| compound | symmetry | system | theory | density of states within about 0.4 eV of the Fermi level [states/eV per atom] |
|---|---|---|---|---|
| In3SbTe6 | P21/m | I substituting for Te (site 1 of 6), 1 in 24 | rVV10 | 0.322 |